First-principles data

## Li₂B₃O₂N₂F [Cmc2₁]
r2SCAN results
D_calc: 3.12 g/cm³
energy above the lowest-energy combination of other phases: 88 meV atom⁻¹
atomisation energy per atom: 5.91 eV/atom

## CoHfO₃ [P6₃cm]
r2SCAN+U results
bulk modulus K: 187 GPa

## (100) magnesium telluride surface [P4₂/mnm]
r2SCAN+rVV10 results
VBM depth below vacuum: 6.20 eV

## BiNbSb2Te6 [P31m]
r2SCAN+rVV10 results
remark: the magnetic order is undecided
net magnetic moment μ: 0.06 Bohr magnetons per atom